We ran DFT (PBEsol) on a titanium monoaluminide(001) slab in C2/m, no. 12 (film thickness 8.6 Å) and found that its density of states within about 0.2 eV of the Fermi level is 0.927 states/eV per atom.
We ran DFT (PBEsol) on a (100)-oriented surface of lutetium osmium silicide (LuOs2Si2) in I4/mmm, no. 139 (film thickness 4.1 Å) and found that its density of states within about 0.2 eV of the Fermi level is 0.980 states/eV per atom.
We ran DFT (PBE) on Cs in P63/mmc and found that its density of states within about 0.2 eV of the Fermi level is 1.251 states/eV per atom and its mean Fermi velocity is 4.950 10⁵ m/s.
We ran DFT (PBEsol) on VGe2Sb in R3m, no. 160 and found that its density of states within about 0.2 eV of the Fermi level is 0.750 states/eV per atom and its mean Fermi velocity is 2.507 10⁵ m/s.
When a (110)-oriented surface of potassium manganese iron arsenide (KMnFeAs2) in Cmme, no. 67 (film thickness 4.9 Å) is calculated with DFT-LDA, the density of states within about 0.2 eV of the Fermi level is 0.774 states/eV per atom, the spin polarisation near the Fermi level is -29.10 % and the largest spin moment on one atom is 2.555 μB.
We ran DFT-LDA on gold germanide (AuGe2) in Fm-3m, no. 225 and found that its density of states within about 0.2 eV of the Fermi level is 0.503 states/eV per atom and its mean Fermi velocity is 8.992 10⁵ m/s.
We ran DFT (PBEsol) on the (100) surface of Ag2GeO3 in Pmmn (9.1 Å film) (remark: doubtful) and found that its density of states within about 0.2 eV of the Fermi level is 0.102 states/eV per atom.
When a (11-20)-oriented surface of AuAg intermetallic in R-3m, no. 166 (film thickness 7.3 Å) is calculated with WC, the density of states within about 0.2 eV of the Fermi level is 0.318 states/eV per atom.
When a (0001)-oriented slab of LaAu3 intermetallic (slab thickness of about 7 Å) is calculated with revPBE, the density of states within about 0.2 eV of the Fermi level is 0.351 states/eV per atom.
We ran DFT (PBEsol) on the (0001) surface of alpha-Zr in P63/mmc (10.3 Å film) and found that its density of states within about 0.2 eV of the Fermi level is 1.572 states/eV per atom.
When an ordered Hf0.5Zr0.5Si(100) slab in Pmn21, no. 31 (film thickness 7.5 Å) is calculated with DFT (r2SCAN), the density of states within about 0.2 eV of the Fermi level is 0.394 states/eV per atom.
When a tantalum(III) nitride(10-10) slab in P63/mmc, no. 194 (film thickness 10.0 Å) is calculated with DFT (PBEsol), the density of states within about 0.2 eV of the Fermi level is 0.388 states/eV per atom.
When CoNi2Cu intermetallic in Pmm2, no. 25 is calculated with WC, the density of states within about 0.2 eV of the Fermi level is 1.117 states/eV per atom, the mean Fermi velocity is 2.534 10⁵ m/s, the spin polarisation near the Fermi level is -69.75 % and the largest spin moment on one atom is 1.660 μB.
When a (110)-oriented surface of Fe2CoNi intermetallic in P4/mmm, no. 123 (film thickness 4.1 Å) is calculated with WC, the density of states within about 0.2 eV of the Fermi level is 0.729 states/eV per atom, the spin polarisation near the Fermi level is -60.43 % and the largest spin moment on one atom is 2.985 μB.
We ran DFT-LDA on a (10-10)-oriented slab of zirconium(III) nitride (~11 Å thick, outermost N replaced by C) (remark: doubtful) and found that its density of states within about 0.2 eV of the Fermi level is 0.422 states/eV per atom.
We ran DFT (PBE) on a platinum digermanide(001) slab in Pnnm, no. 58 (film thickness 4.4 Å) and found that its density of states within about 0.2 eV of the Fermi level is 0.462 states/eV per atom.
When an orthorhombic Ni3Sn2(001) slab (film thickness 16.4 Å) is calculated with DFT (PBE), the density of states within about 0.2 eV of the Fermi level is 0.686 states/eV per atom.
When the (10-10) surface of Hf2CH in R-3m (4.7 Å film) is calculated with DFT-LDA, the density of states within about 0.2 eV of the Fermi level is 0.650 states/eV per atom.
When a (010)-oriented surface of CuSc intermetallic in Cmcm, no. 63 (film thickness 14.8 Å) is calculated with DFT (PBEsol), the density of states within about 0.2 eV of the Fermi level is 0.901 states/eV per atom.
When a (010)-oriented surface of hafnium zirconium nitride (HfZr5N6) in C2/m, no. 12 (film thickness 9.6 Å) is calculated with DFT (r2SCAN), the density of states within about 0.2 eV of the Fermi level is 0.326 states/eV per atom.
When ruthenium palladium aluminum iodide (RuPd4AlI2) in I4/mmm, no. 139 is calculated with rev-vdW-DF2, the density of states within about 0.2 eV of the Fermi level is 0.777 states/eV per atom.
When a (010)-oriented surface of AuCuSn8 intermetallic in C222, no. 21 (film thickness 5.8 Å) is calculated with DFT (r2SCAN) (remark: doubtful), the density of states within about 0.2 eV of the Fermi level is 0.445 states/eV per atom.
When a carborundum(10-10) slab in P63/mmc, no. 194 (film thickness 4.9 Å) is calculated with DFT (PBEsol), the density of states within about 0.2 eV of the Fermi level is 0.182 states/eV per atom.
We ran DFT (r2SCAN) on a B2 ruthenium monoaluminide(110) slab (film thickness 6.3 Å) and found that its density of states within about 0.2 eV of the Fermi level is 0.820 states/eV per atom.
We ran DFT (PBEsol) on W2Mo intermetallic in P-3m1, no. 164 and found that its density of states within about 0.2 eV of the Fermi level is 0.497 states/eV per atom and its mean Fermi velocity is 7.952 10⁵ m/s.
We ran revPBE on a (10-10)-oriented surface of niobium chromium germanide (NbCrGe) in P-62m, no. 189 (film thickness 11.6 Å) (remark: doubtful) and found that its density of states within about 0.2 eV of the Fermi level is 0.794 states/eV per atom.
We ran DFT (PBEsol) on a rock-salt scandium monoantimonide(001) slab in Fm-3m, no. 225 (film thickness 8.8 Å) and found that its density of states within about 0.2 eV of the Fermi level is 0.179 states/eV per atom.
We ran DFT (r2SCAN) on Zr2NbCN2 in Imm2, no. 44 and found that its density of states within about 0.2 eV of the Fermi level is 0.315 states/eV per atom.
When a 2D form of MgSnO2I2 in Pmm2, no. 25 (2-layer slab) is calculated with PBE+D3, the density of states within about 0.2 eV of the Fermi level is 0.316 states/eV per atom.
When a B1 tantalum(IV) carbide(001) slab (film thickness 6.7 Å) is calculated with DFT (PBE), the density of states within about 0.2 eV of the Fermi level is 0.330 states/eV per atom.
We ran r²SCAN+rVV10 on a NiAs-type lanthanum monoiodide(11-20) slab (film thickness 8.0 Å) and found that its density of states within about 0.2 eV of the Fermi level is 0.830 states/eV per atom.
We ran DFT (PBEsol) on a (101)-oriented surface of calcium cobalt arsenide (CaCo2As2) in I4/mmm, no. 139 (film thickness 11.0 Å) and found that its density of states within about 0.2 eV of the Fermi level is 0.707 states/eV per atom, its spin polarisation near the Fermi level is 8.86 % and its largest spin moment on one atom is 0.222 μB.